DFT results

* Ca2Zn4Ga3Sn intermetallic in P-4m2: DFT-r2SCAN Drude plasma energy ħΩ_p 5.51 eV, √⟨v_F²⟩ 8.52 ×10⁵ m/s, ρλ 14.4 ×10⁻¹⁶ Ω m², ħω_p,min 4.59 eV, Drude plasma energy (maximum over directions) 5.92 eV, ρλ along the most favorable axis 13.0 ×10⁻¹⁶ Ω m²
* NiAs-type palladium antimonide: DFT-r2SCAN Drude plasma energy ħΩ_p 6.96 eV, √⟨v_F²⟩ 9.72 ×10⁵ m/s, ρλ 10.4 ×10⁻¹⁶ Ω m², ħω_p,min 6.89 eV, Drude plasma energy (maximum over directions) 7.08 eV, ρλ along the most favorable axis 10.3 ×10⁻¹⁶ Ω m²
* Ca5Mg3 intermetallic in Cmmm: DFT-r2SCAN heat of formation -0.03 eV atom⁻¹
* Ta6NbMo5 in Cmmm: DFT-r2SCAN modulus of rigidity (G) 62.3 GPa, E 171 GPa, Poisson's ratio σ 0.37, density ρ 13.6 g/cm^3, bulk modulus B 228 GPa, universal elastic anisotropy (AU) 0.55